Simulation summary

1. monoclinic hafnium oxide, chromium atom occupying a hafnium lattice site: DFT-r2SCAN number of unpaired electrons per defect of charge +2 0.0, number of unpaired electrons per defect of charge +1 1, number of unpaired electrons per defect of charge 0 2, number of unpaired electrons per defect of charge -1 3, number of unpaired electrons per defect of charge -2 4, μ_Cr in the PAW sphere at defect charge state q = +1 1.15 μB
2. hexagonal boron nitride, interstitial chromium: r2SCAN+rVV10 (remark: a lower state may be missing) number of unpaired electrons per defect of charge +2 4, number of unpaired electrons per defect of charge +1 5, number of unpaired electrons per defect of charge 0 0.0, number of unpaired electrons per defect of charge -1 3, μ_Cr in the PAW sphere at defect charge state q = +2 3.31 μB, μ_Cr in the PAW sphere at defect charge state q = +1 3.75 μB